DFT results

We ran DFT (PBEsol) on rhombohedral RbO<sub>3</sub>Cl (R3m, #160) and found that its enthalpy of formation is -0.85 eV/atom. In the lab, it shows a formation enthalpy of -0.8134 eV/atom (298 K).
We ran WC on rhombohedral WSiC<sub>2</sub> (R3m, #160) (remark: doubtful: it includes the strain energy of another functional's geometry) and found that its enthalpy of formation is 0.28 eV/atom.
When trigonal TaV<sub>2</sub>CN<sub>2</sub> (P3m1, #156) is calculated with DFT (PBEsol), the enthalpy of formation is -0.93 eV/atom.
We ran DFT-LDA on cubic intermetallic W<sub>3</sub>Cu (Pm-3m, #221) and found that its enthalpy of formation is 0.28 eV/atom.